First-principles data

r2SCAN+D3(BJ)-ATM predicts that neutral titanium on the potassium site (site 1 of 2) in WTiK$_{2}$N$_{4}$ (I-4) (40 atoms/cell) has a cell spin magnetic moment of 2.997 μ_B and a maximum site-projected spin moment of 1.632 μ_B.

PBEsol gives the (0001) surface of MgCu2Zn4 (R-3m) (18.5 Å film) a computed energy gap of 0.00 eV.

r2SCAN predicts that the (100) surface of W2B3 (Imm2) (9.1 Å film) has a D(E) averaged from about 0.2 eV below to about 0.2 eV above E$_{F}$ of 0.283 states/eV per atom.

HSE06 predicts that NiCoRhIr (R3m) (remark: doubtful: it includes the strain energy of another functional's geometry) has an E$_{form}$ of 0.01 eV atom⁻¹.

r2SCAN gives a neutral aluminum vacancy (site 2 of 4) in ordered Ga$_{0.125}$Al$_{0.875}$As (Amm2) (64 atoms/cell) a cell spin magnetic moment of 3 μ_B and a maximum site-projected spin moment of 0.325 μ_B.

HSE06 gives a neutral carbon vacancy in AuZr$_{2}$C (P2$_{1}$/m) (32-atom host supercell, chemical potentials taken from the elemental phases) (remark: doubtful: it includes the strain energy of another functional's geometry) a formation energy E$_{f}$ of 2.49 eV.

r2SCAN+D3(BJ) gives a sheet of Hf3ZrS2Se6 (Pm) (1 layer) a computed energy gap of 0.99 eV.

r2SCAN gives MoTa$_{3}$AsP$_{3}$ (Amm2) a D(E) averaged from about 0.4 eV below to about 0.4 eV above E$_{F}$ of 0.317 states/eV per atom.

PBEsol gives ordered SrTe$_{2.5}$Se$_{0.5}$ (Cmm2) (remark: doubtful) a ⟨ε$_{∞}$⟩ of 16.66 and a zero-frequency electronic refractive index (directional average) of 4.082.

MACE-MPA-0 (machine-learned potential) gives Ag$_{2}$Y$_{3}$La(1 1 0) surface (P4/mmm) (7.6 Å thin film) an E$_{surf}$ of 0.80 J/m2.

PBEsol gives ordered CsK$_{0.25}$Rb$_{0.75}$HgTe (P222) an E$_{form}$ of -0.73 eV atom⁻¹.

SevenNet-0 (machine-learned potential) predicts that Ni$_{12}$CoFe$_{3}$ (Amm2) has an E$_{form}$ of -0.02 eV atom⁻¹.